Calculated properties

Q: What does ωB97M-V//ωB97X-D3(BJ) give for the gas-phase dissociation SiOCl(OH)⁻ → SiCl(OH) + O⁻ (remark: not checked against measurements)?
A: The dissociation energy at 0 K is 5.10 eV.

Task: estimate the ωB97M-V//ωB97X-D3(BJ) result for the gas-phase dissociation MgCl(NHMe)⁺ → MgCl⁺ + NHMe (remark: not checked against measurements).
Answer: dissociation energy at 0 K 2.72 eV

Q: What does ωB97M-V//ωB97X-D3(BJ) give for the gas-phase dissociation PhNHMe⁺ → Ph + NHMe⁺ (rearranged) (parent molecule: N-methylaniline) (remark: not checked against measurements)?
A: The dissociation energy at 0 K is 2.94 eV.

Task: estimate the ωB97M-V//ωB97X-D3(BJ) result for the gas-phase dissociation GeH3(tBu)⁺ → GeH3 + tBu⁺ (remark: not checked against measurements).
Answer: dissociation energy at 0 K 0.88 eV